| Formula | Symmetry | Case | Method | Remark | Result |
|---|---|---|---|---|---|
| GeAs4S8 | F-43m, no. 216 | - | r²SCAN | signs depend on the cell's orientation | ions' part of the Pockels coefficient (r41) 2.55 pm/V |
| Y2MgCu2 | P4/mbm | - | r²SCAN | - | vibrational free energy (50 K) 24 meV/atom; vibrational free energy (100 K) 19 meV/atom; vibrational free energy (200 K) -4 meV/atom; vibrational free energy (298 K) -39 meV/atom; vibrational free energy (600 K) -189 meV/atom; vibrational free energy (1000 K) -448 meV/atom |
| In2Se5 | Cc, no. 9 | n-type carriers | r2SCAN with spin–orbit coupling | - | highest power factor over relaxation time (with a coefficient of at least 100 microvolt per K, 300 K) 2.5 ×10¹⁰ W/(m K² s); highest power factor over relaxation time (with a coefficient of at least 100 microvolt per K, 600 K) 8.2 ×10¹⁰ W/(m K² s); highest power factor over relaxation time (with a coefficient of at least 100 microvolt per K, 900 K) 20 ×10¹⁰ W/(m K² s) |
| Ba2Bi2Si4O13 | C2/c, no. 15 | for T = 600 K | r²SCAN | - | lattice thermal conductivity 1.1 W/(m K); isotopically pure lattice thermal conductivity 1.1 W/(m K); lattice thermal conductivity in 100 nm grains 1.1 W/(m K); lattice thermal diffusivity 0.45 mm²/s; isochoric heat capacity 2.56 MJ/(m³ K); heat capacity weighted anharmonic linewidth percent of frequency 5.8 |
| Ca(HF2)2 (calcium hydrogen difluoride) | Fddd, no. 70 | holes | r2SCAN with spin–orbit coupling | The holes are so heavy that they may hop rather than move in bands, which the calculation assumes | highest power factor over relaxation time (300 K) 11 ×10¹⁰ W/(m K² s); highest power factor over relaxation time (600 K) 20 ×10¹⁰ W/(m K² s); highest power factor over relaxation time (900 K) 22 ×10¹⁰ W/(m K² s) |
| brownmillerite-type Sr2MnGaO5 | - | - | r2SCAN+U | - | highest phonon frequency 752 cm-1; mean phonon frequency 313 cm-1; Debye temperature of the mean phonon frequency 600 K; widest phonon gap 0 cm-1; zero point energy 58.2 meV/atom; isochoric specific heat at 298 K 0.477 J/(g K) |
| Re3N | P-6m2, no. 187 | - | r²SCAN | - | highest phonon energy 77 meV |
| Cu2ZnSiTe3S | Cm, no. 8 | n-type carriers | HSE06 with spin–orbit coupling | - | Seebeck coefficient at 600 K (doping 1e+18 per cm³) -431 μV/K; Seebeck coefficient at 600 K (doping 1e+19 per cm³) -243 μV/K; Seebeck coefficient at 600 K (doping 1e+20 per cm³) -108 μV/K |
| B3 zinc oxide | - | O 1s | HSE06 | - | binding energy from the valence band top 527.35 eV |
| ErBi | Fm-3m | - | HSE06 | - | undoped Seebeck coefficient with scattering by density of states (300 K) -1 μV/K; undoped Seebeck coefficient with scattering by density of states (600 K) -1 μV/K; undoped Seebeck coefficient with scattering by density of states (900 K) 0 μV/K |
| Ca2Sb2O7 | Imma | - | r²SCAN | - | rms displacement along one axis at 298 K (Ca) 0.097 Å; rms displacement along one axis at 298 K (Sb) 0.051 Å; rms displacement along one axis at 298 K (O) 0.083 Å |
| Si7C | P-43m, no. 215 | - | HSE06 with spin–orbit coupling | - | undoped conductivity over relaxation time (300 K) 0.026 ×10¹⁸ per Ω m s; undoped conductivity over relaxation time (600 K) 0.53 ×10¹⁸ per Ω m s; undoped conductivity over relaxation time (900 K) 1.9 ×10¹⁸ per Ω m s |